Q: What does DFT-HSE06 give for the Si vacancy near the interface of an Al2O3 layer on 4H-SiC(0001) (5.9 Å from interface 1 toward the 4H-SiC bulk, Si face (0001) of 4H-SiC in contact with Al2O3, C-coordinated site, CN = 4) (remark: one site in one model; the defect moves or rebonds away from this site; this method missed its lab check)?
A: The disproportionation energy U_eff for 2 D^q → D^(q+1) + D^(q−1), q = +1 is 0.67 eV, the disproportionation energy U_eff for 2 D^q → D^(q+1) + D^(q−1), q = 0 is 0.03 eV and the disproportionation energy U_eff for 2 D^q → D^(q+1) + D^(q−1), q = -1 is 0.33 eV.

Task: estimate the harmonic transition-state theory on optB88-vdW//rev-vdW-DF2 result for the reaction BH2OC(CH3)(CHC(CH3)(O))* → acac* + BH2* on Mo(321) (acac: acetylacetonate) (remark: the same calculation in rev-vdW-DF2 missed its lab check on barriers; a lower, chelated state may have been missed).
Answer: log10 of the rate constant of the forward reaction in s⁻¹ at 200 °C 8.4, log10 of the rate constant of the forward reaction in s⁻¹ at 300 °C 9.2 and log10 of the rate constant of the forward reaction in s⁻¹ at 400 °C 9.8

Q: What does ωB97X-D3(BJ) give for the transition state for the gas-phase protolysis reaction SiHCl3 + CH3CH2OH → SiHCl2OCH2CH3 + HCl (singlet PES)?
A: The absolute frequency of the imaginary mode is 246 1/cm and the q_Hirshfeld (first reactant fragment) is -0.25 e.

Task: estimate the DD-r²SCAN result for S on the P site adjacent to Cd on the In site in InP (indium monophosphide) (ground-state structure at each charge state q).
Answer: Ω_rel at q = 0 0.5 Å3, slope of the defect formation energy versus biaxial strain in the (001) plane (tensile positive) for charge state 0 -2 meV/%, strain derivative of the defect formation energy for uniaxial stress along [110] (tensile strain positive), charge state 0, minimum over defect orientations -2 meV/% and dE_f/dε for uniaxial stress ∥ [110] (ε > 0 in tension, q = 0, max. over orientations) 0 meV/%

Q: What does DFT-HSE06 give for an O vacancy with added N near the interface of amorphous HfO2 on amorphous SiO2 (model 2) (1.0 Å into the amorphous HfO2 from interface 1) (remark: one site in one model)?
A: The net spin polarization N↑ − N↓ in charge state +2 is 1 μB, the nearest-neighbor distance of the N atom, to O, charge state +2 is 1.373 Å, the IAO atomic charge of N for the defect in charge state +2 is -0.30 e and the largest local magnetic moment by Hirshfeld analysis, on N, charge state +2 is 0.69 μB.

Task: estimate the binary-encounter-Bethe (BEB) theory on G0W0 levels//ωB97X-D3(BJ) result for gaseous AlMe2Et (name: ethyldimethylaluminium) (remark: this method missed its lab check).
Answer: maximum total electron-impact ionization cross section 16.3 Å²

Task: estimate the DFT-r2SCAN result for In_i point defect near the interface of a-HfO2 on a-InGaZn4O7 (0.4 Å inside a-HfO2 from interface 1, O coordination number 4 (q = +3) and 3 (q = +1)) (remark: one site in one model; shallow levels aren't counted; includes a wider rearrangement of the stack; its depth differs with its charge).
Answer: stable charge q between the valence and conduction band edges of a-InGaZn4O7 3 e

Task: estimate the r²SCAN+rVV10 result for the reaction Zn-O-H* + Ti(OMe)4 → Zn-O-Ti(OMe)3* + MeOH (next cycle's ligand exchange; following O-H* + ZnMe2 → O-ZnMe* + CH4 and then O-ZnMe* + H2O → O-Zn(OH)* + CH4; the grafted Zn is bonded to one O and one OH of the surface) on α-cristobalite SiO2(101) with a single-silanol density of 4.9 nm⁻² (in-plane supercell area of 1.63 nm²) (remark: charges from the smooth valence density).
Answer: Bader charge on the reacting H atom in the transition state 0.64 e and Bader charge on the reacting Ti atom in the transition state 2.26 e

Q: What does optB88-vdW//rev-vdW-DF2 give for the reaction SiH3Cl* → SiH3* + Cl* on Si-terminated IrSi(011) (axes b < a < c) precovered with 4.4 PF3 per nm² (1.57 nm² cell) (remark: the same calculation in rev-vdW-DF2 missed its lab check on clean surfaces' barriers; only an estimate, as no saddle converged)?
A: The forward activation barrier from the adsorbed reactant is 0.73 eV and the Ea,app (from the gas-phase reactant) is 0.33 eV.

Task: estimate the HSE06 ΔSCF on r²SCAN+rVV10 geometries result for a Ta atom (in C6H19N3OTa; bonded to 3 N and O, and to 2 O of the surface) of the adsorbed product of the step O-Ta(NMe2)4* + H2O → O-Ta(NMe2)3(OH)* + HNMe2 (earlier: Ta(NMe2)5 binds at O-H and loses NMe2 as HNMe2) on OH-terminated amorphous Ta2O5 (4.7 OH nm⁻²) (at a coverage of 0.79/nm²) (remark: its lab check passed, but had no case like this; one small patch, and a learned potential made the glass; the surface is metastable, as it has a lower form; its calibration, in a metal, may not carry over; the product may have lower forms; less sure for a transition metal in a compound).
Answer: Ta 4f7/2 binding energy (referenced to the vacuum level of the adsorbate-free surface, calibrated to one measured line) 29.82 eV

Q: What does RPBE//rev-vdW-DF2 give for SiH3SiH2 on Si-terminated NbSi2(10-12) with 5.2 I atoms per nm² preadsorbed (in-plane cell area 1.53 nm²) (remark: the same calculation in rev-vdW-DF2 missed its lab check on clean surfaces; the layer rearranges into a higher form than its reference, and a lower one may exist; an adsorbed state may be short-lived; the clean surface was searched harder than the layer)?
A: The E_ads − E_ads(clean surface), positive if weaker is 0.60 eV.

Q: What does rev-vdW-DF2 give for the band of the Ge-H stretch of GeH bonded to three Si (one mode per cell) at the reacting site before the step Br* + H* → HBr(g) (at neighbouring atoms of two dimers in one row (Ge-Br and Ge-H)) on Si(001)-(2×1) surface terminated with hydrogen except at the reaction site (in-plane cell area of 2.4 nm²) (remark: not checked against measurements)?
A: The infrared intensity per cell for polarization perpendicular to the surface is 17 km/mol.